## a-InGaZnO (In:Ga:Zn = 4:1:1), Zn atom (bonded to 5 O; 3.68 Å from the defect) at interstitial H (charge +1; as a hydroxyl; nearest metals Ga at 2.4 Å, In at 2.6 Å, In at 2.6 Å, In at 2.9 Å and Ga at 3.2 Å)
HSE06 on r²SCAN geometries results
remark: such values missed their lab check; a learned potential made the glass
⁶⁷Zn quadrupolar coupling constant C_Q: -27.5 MHz

## a-InGaZnO (In:Ga:Zn = 3:1:1), Zn atom (neighbours O at 1.97, 2.03, 2.07 and 2.19 Å; H at 1.86 Å; nearest metal Zn at 2.96 Å; 1.79 Å from the defect) at an O vacancy holding one H (charge +1; as H on metal; the missing O was bonded to 2 In and 2 Zn; nearest metals Zn at 1.8 Å, In at 2.2 Å, Zn at 2.6 Å, In at 3.1 Å and Ga at 3.1 Å)
r2SCAN results
remark: such values missed their lab check; a learned potential made the glass
⁶⁷Zn quadrupolar coupling constant C_Q: 16.8 MHz
EFG tensor asymmetry: 0.68

## low-density a-InGaZnO₄ (ρ = 4.75 g/cm³), Zn atom (bonded to 4 O; 3.75 Å from the defect) at an O vacancy (charge 0; the missing O was bonded to 2 Ga and 1 Zn; nearest metals Ga at 2.1 Å, Ga at 2.4 Å, Zn at 2.6 Å, In at 3.6 Å and In at 3.6 Å)
HSE06 on r²SCAN geometries results
remark: such values missed their lab check; a learned potential made the glass
⁶⁷Zn quadrupolar coupling constant C_Q: 27.2 MHz

## a-InGaZnO (In:Ga:Zn = 5:1:6), Zn atom (bonded to 4 O; 3.27 Å from the defect) at an O vacancy holding one H (charge -1; as H on metal; the missing O was bonded to 4 In; nearest metals In at 1.7 Å, In at 2.2 Å, In at 2.3 Å, In at 2.6 Å and In at 3.7 Å)
HSE06 on r²SCAN geometries results
remark: such values missed their lab check; a learned potential made the glass; it may ionize in a larger cell; metals trap two of the electrons, and in HSE06 such forms are almost never as stable as charge +1
⁶⁷Zn quadrupolar coupling constant C_Q: -19.7 MHz

## a-InGaZnO (In:Ga:Zn = 1:1:2), Zn atom (bonded to 4 O; 3.85 Å from the defect) at interstitial H (charge -1; as H on metal; nearest metals Zn at 1.7 Å, Zn at 1.9 Å, In at 2.2 Å, Zn at 2.7 Å and Ga at 3.5 Å)
HSE06 on r²SCAN geometries results
remark: such values missed their lab check; a learned potential made the glass; usually not the lowest form at this charge; the sign means little, as η is near 1
⁶⁷Zn quadrupolar coupling constant C_Q: -30.3 MHz

## a-InGaZnO (In:Ga:Zn = 4:2:3), Zn atom (bonded to 4 O; to 5 O without the defect; 2.73 Å from the defect) at interstitial H (charge -1; as a hydroxyl; nearest metals Zn at 2.3 Å, Ga at 2.3 Å, Zn at 2.6 Å, Zn at 2.7 Å and In at 2.7 Å)
HSE06 on r²SCAN geometries results
remark: such values missed their lab check; a learned potential made the glass; metals trap two of the electrons, and in HSE06 such forms are almost never as stable as charge +1
⁶⁷Zn quadrupolar coupling constant C_Q: 35.3 MHz

## a-InGaZnO (In:Ga:Zn = 2:1:1), Zn atom (bonded to 4 O; 3.73 Å from the defect) at an O vacancy holding one H (charge -1; as H on metal; the missing O was bonded to 4 In; nearest metals In at 1.9 Å, In at 2.4 Å, In at 2.7 Å, In at 2.9 Å and In at 3.5 Å)
r2SCAN results
remark: such values missed their lab check; a learned potential made the glass; it may ionize in a larger cell; metals trap two of the electrons, and in HSE06 such forms are almost never as stable as charge +1
⁶⁷Zn quadrupolar coupling constant C_Q: 20.5 MHz
EFG tensor asymmetry: 0.67

## amorphous ternary oxide containing indium and zinc in a mole ratio of 1 to 3, Zn atom (bonded to 4 O; 3.03 Å from the defect) at an O vacancy holding two H (charge +2; as one H on metal and a hydroxyl; the missing O was bonded to 1 In and 3 Zn; nearest metals Zn at 1.9 Å, Zn at 1.9 Å, In at 2.4 Å, Zn at 2.5 Å and Zn at 3.0 Å)
r2SCAN results
remark: such values missed their lab check; a learned potential made the glass
⁶⁷Zn quadrupolar coupling constant C_Q: 8.3 MHz
EFG tensor asymmetry: 0.70

## amorphous ternary oxide containing indium and zinc in a mole ratio of 1 to 5, Zn atom (bonded to 5 O; 3.66 Å from the defect) at an O vacancy holding one H (charge -1; as H on metal; the missing O was bonded to 4 Zn; nearest metals Zn at 1.8 Å, Zn at 1.9 Å, Zn at 2.4 Å, Zn at 2.6 Å and Zn at 3.2 Å)
LAK on r²SCAN geometries results
remark: such values missed their lab check; a learned potential made the glass; it may ionize in a larger cell; metals trap two of the electrons, and in HSE06 such forms are almost never as stable as charge +1
⁶⁷Zn quadrupolar coupling constant C_Q: -13.2 MHz

## a-InGaZnO (In:Ga:Zn = 1:1:4), Zn atom (with a share of the trapped electrons; neighbours O at 1.96, 2.00 and 2.08 Å; nearest metal Zn at 2.58 Å; 5.12 Å from the defect) at interstitial H (charge -1; as a hydroxyl; nearest metals Zn at 2.5 Å, In at 2.5 Å, Zn at 2.6 Å, Zn at 2.6 Å and In at 2.7 Å)
LAK on r²SCAN geometries results
remark: such values missed their lab check; a learned potential made the glass; it may ionize in a larger cell; metals trap two of the electrons, and in HSE06 such forms are almost never as stable as charge +1; includes a lasting rearrangement of the glass
⁶⁷Zn quadrupolar coupling constant C_Q: 22.0 MHz
EFG tensor asymmetry: 0.77

## amorphous ternary oxide containing gallium and zinc in a mole ratio of 1 to 2, Zn atom (bonded to 5 O; to 4 O without the defect; 3.72 Å from the defect) at interstitial H (charge -1; as H on metal; nearest metals Zn at 1.6 Å, Zn at 1.6 Å, Zn at 2.6 Å, Zn at 2.8 Å and Zn at 3.5 Å)
LAK on r²SCAN geometries results
remark: such values missed their lab check; a learned potential made the glass; usually not the lowest form at this charge; includes a lasting rearrangement of the glass
⁶⁷Zn quadrupolar coupling constant C_Q: 41.1 MHz

## amorphous ternary oxide containing indium and zinc in a mole ratio of 1 to 1, Zn atom (bonded to 4 O; 3.40 Å from the defect) at an O vacancy (charge +2; the missing O was bonded to 3 In and 2 Zn; nearest metals In at 2.0 Å, In at 2.4 Å, Zn at 2.5 Å, Zn at 2.7 Å and In at 2.7 Å)
HSE06 on r²SCAN geometries results
remark: such values missed their lab check; a learned potential made the glass
⁶⁷Zn quadrupolar coupling constant C_Q: 25.8 MHz

## amorphous In-Ga-Zn oxide (In:Ga:Zn = 1:3:6), Zn atom (neighbours O at 1.92, 1.98, 2.15, 2.22 and 2.30 Å; nearest metal Ga at 2.80 Å; 3.67 Å from the defect) at interstitial H (charge +1; as a hydroxyl; nearest metals Zn at 2.4 Å, Ga at 2.4 Å, Ga at 2.5 Å, Ga at 2.5 Å and Zn at 2.6 Å)
HSE06 on r²SCAN geometries results
remark: such values missed their lab check; a learned potential made the glass; includes a lasting rearrangement of the glass
⁶⁷Zn quadrupolar coupling constant C_Q: 17.8 MHz
EFG tensor asymmetry: 0.58

## a-InGaZnO (In:Ga:Zn = 2:2:1), Zn atom (bonded to 4 O at 1.89 to 2.12 Å), defect-free, quenched sample 2
r2SCAN results
remark: such values missed their lab check; a learned potential made the glass; the sign means little, as η is near 1
⁶⁷Zn quadrupolar coupling constant C_Q: -19.5 MHz
EFG tensor asymmetry: 0.94

## amorphous ternary oxide containing indium and zinc in a mole ratio of 1 to 2, Zn atom (bonded to 3 O; to 4 O without the defect; 2.44 Å from the defect) at an O vacancy (charge 0; the missing O was bonded to 1 In and 3 Zn; nearest metals In at 1.3 Å, Zn at 1.7 Å, Zn at 2.4 Å, Zn at 2.6 Å and Zn at 3.5 Å)
LAK on r²SCAN geometries results
remark: such values missed their lab check; a learned potential made the glass
⁶⁷Zn quadrupolar coupling constant C_Q: 32.8 MHz

## a-InGaZnO (In:Ga:Zn = 3:2:1), Zn atom (bonded to 4 O; 3.94 Å from the defect) at interstitial H (charge -1; as a hydroxyl; nearest metals Zn at 2.3 Å, In at 2.5 Å, Ga at 2.6 Å, In at 2.8 Å and In at 3.4 Å)
HSE06 on r²SCAN geometries results
remark: such values missed their lab check; a learned potential made the glass; it may ionize in a larger cell; metals trap two of the electrons, and in HSE06 such forms are almost never as stable as charge +1; the sign means little, as η is near 1
⁶⁷Zn quadrupolar coupling constant C_Q: -35.7 MHz

## amorphous In-Ga-Zn oxide (In:Ga:Zn = 1:3:2), Zn atom (bonded to 5 O; to 4 O without the defect; 3.62 Å from the defect) at an O vacancy holding one H (charge -1; as H on metal; the missing O was bonded to 3 Ga and 1 Zn; nearest metals Ga at 2.0 Å, Ga at 2.2 Å, Ga at 2.4 Å, Zn at 2.4 Å and Ga at 3.0 Å)
r2SCAN results
remark: such values missed their lab check; a learned potential made the glass; it may ionize in a larger cell; metals trap two of the electrons, and in HSE06 such forms are almost never as stable as charge +1; includes a lasting rearrangement of the glass
⁶⁷Zn quadrupolar coupling constant C_Q: -22.3 MHz
EFG tensor asymmetry: 0.44

## amorphous ternary oxide containing gallium and zinc in a mole ratio of 2 to 1, Zn atom (bonded to 4 O; 3.06 Å from the defect) (the higher in coupling of 2 such) at an O vacancy holding one H (charge -1; as H on metal; the missing O was bonded to 2 Ga and 1 Zn; nearest metals Ga at 1.4 Å, Zn at 1.5 Å, Ga at 2.1 Å, Zn at 3.1 Å and Ga at 3.3 Å)
HSE06 on r²SCAN geometries results
remark: such values missed their lab check; a learned potential made the glass; metals trap two of the electrons, and in HSE06 such forms are almost never as stable as charge +1; the sign means little, as η is near 1
⁶⁷Zn quadrupolar coupling constant C_Q: 26.0 MHz

## amorphous In-Ga-Zn oxide (In:Ga:Zn = 5:1:3), Zn atom (bonded to 5 O; to 4 O without the defect; 3.96 Å from the defect) at interstitial H (charge -1; as H on metal; nearest metals In at 2.0 Å, In at 2.1 Å, In at 2.3 Å, Zn at 2.8 Å and Ga at 3.4 Å)
HSE06 on r²SCAN geometries results
remark: such values missed their lab check; a learned potential made the glass; usually not the lowest form at this charge
⁶⁷Zn quadrupolar coupling constant C_Q: -11.4 MHz

## a-InGaZnO (In:Ga:Zn = 3:1:2), Zn atom (bonded to 4 O; 3.00 Å from the defect) at an O vacancy holding one H (charge -1; as H on metal; the missing O was bonded to 2 In and 2 Zn; nearest metals In at 1.3 Å, In at 1.7 Å, In at 2.8 Å, Zn at 3.8 Å and Ga at 3.8 Å)
HSE06 on r²SCAN geometries results
remark: such values missed their lab check; a learned potential made the glass; metals trap two of the electrons, and in HSE06 such forms are almost never as stable as charge +1
⁶⁷Zn quadrupolar coupling constant C_Q: -10.7 MHz

## amorphous ternary oxide containing indium and zinc in a mole ratio of 2 to 1, Zn atom (bonded to 4 O; to 5 O without the defect; 3.89 Å from the defect) at an O vacancy holding one H (charge +1; as H on metal; the missing O was bonded to 3 In; nearest metals In at 1.8 Å, In at 2.1 Å, In at 3.5 Å, In at 3.6 Å and In at 3.6 Å)
r2SCAN results
remark: such values missed their lab check; a learned potential made the glass; includes a lasting rearrangement of the glass
⁶⁷Zn quadrupolar coupling constant C_Q: 13.0 MHz
EFG tensor asymmetry: 0.35

## amorphous Ga-Zn oxide (Ga:Zn = 1:5), Zn atom (bonded to 4 O; 2.45 Å from the defect) at interstitial H (charge +1; as a hydroxyl; nearest metals Zn at 2.4 Å, Zn at 2.4 Å, Zn at 2.6 Å, Zn at 2.8 Å and Zn at 2.8 Å)
r2SCAN results
remark: such values missed their lab check; a learned potential made the glass; includes a lasting rearrangement of the glass
⁶⁷Zn quadrupolar coupling constant C_Q: -18.6 MHz
EFG tensor asymmetry: 0.86

## a-InGaZnO (In:Ga:Zn = 2:1:2), Zn atom (bonded to 4 O; 3.70 Å from the defect) at interstitial H (charge -1; as a hydroxyl; nearest metals Ga at 2.3 Å, In at 2.4 Å, Zn at 2.7 Å, In at 2.7 Å and Zn at 2.8 Å)
HSE06 on r²SCAN geometries results
remark: such values missed their lab check; a learned potential made the glass; it may ionize in a larger cell; metals trap two of the electrons, and in HSE06 such forms are almost never as stable as charge +1
⁶⁷Zn quadrupolar coupling constant C_Q: 29.4 MHz